r²SCAN gives orthorhombic Sc$_{3}$CoSb$_{2}$ in No. 62 an absolute value of the spin moment μ$_{S}$ at the Co site (SOC included) of 0.72 Bohr magnetons.

r2SCAN+rVV10 gives monoclinic C$_{4}$H$_{4}$CdN$_{4}$O$_{6}$ in No. 14 a bulk/shear modulus ratio of 4.20, a longitudinal elastic wave velocity (v$_{l}$) of 3.53 km/s, a transverse sound velocity of 1.50 km/s, a mean acoustic wave velocity of 1.70 km/s, a Θ$_{D}$ of 229 K and a minimal lattice thermal conductivity (k$_{min}$) of 0.74 W m-1 K-1.

r²SCAN predicts that tetragonal RhInSn in No. 139 has a nearest-neighbour Rh–In distance of 2.73 Å and a nearest-neighbour Rh–Sn distance of 2.75 Å.

r²SCAN gives Sr2ZnTiS5 in Cmc2_1 an absolute value of the nuclear quadrupole coupling constant of titanium of 24.4 MHz and a maximum titanium nuclear quadrupole resonance (NQR) frequency of 5.15 MHz.